{"compound": "Ga3BP4", "space_group": "P-4m2", "system": "Zn substituting for Ga (site 2 of 2), 1 in 12", "method": "r2SCAN", "substitution energy E_sub [eV]": 0.73}